{"compound": "Na2HgF4", "space_group": "#65", "method": "HSE", "calculated band gap [eV]": 4.23}
{"compound": "Lu3GaO6", "space_group": "P21/c", "method": "HSE", "calculated band gap [eV]": 6.09}
{"compound": "ThSiO4 (thorium orthosilicate)", "space_group": "#88", "method": "DD-r²SCANH with spin-orbit coupling", "calculated band gap [eV]": 8.12}
{"compound": "Tl3TaS4", "space_group": "I-43m", "measured": "optical gap = 2.6 eV (optical transmittance edge)", "method": "DD-r²SCANH with spin-orbit coupling", "calculated band gap [eV]": 3.08}